Computed values

Crystal & Symmetry & Theory & Result \\
\hline
SrThNb$_{2}$O$_{8}$ & No. 5 & DFT-r2SCAN & magnetic moment 0.00 μ_B/atom \\
MnCuAs2 & P-3m1 & DFT-r2SCAN & average volume per atom 16.2 Å3/atom \\
RbAlCl$_{4}$ & No. 88 & r2SCAN+rVV10 & mass density 2.39 g/cm3; E$_{compound}$ − E$_{competing}$ phases 12 meV atom⁻¹; cohesive energy 3.73 eV per atom \\
MgRh3SiB & P-62m & DFT-r2SCAN & E$_{form}$ -0.71 eV per atom \\